Computed values

We ran r²SCAN+rVV10 on an SnS-type monolayer of PbGeS2 (Ge and S above, Pb and S below) (uniform polarization switching, lattice not relaxed, at the highest-energy point of the path) (remark: not checked against measurements) and found that its shortest Pb-S distance (Pb with 5 neighbors) is 2.62 Å, its longest Pb-S distance (Pb with 5 neighbors) is 3.01 Å, its shortest Ge-S distance (Ge with 5 neighbors) is 2.36 Å and its longest Ge-S distance (Ge with 5 neighbors) is 3.26 Å.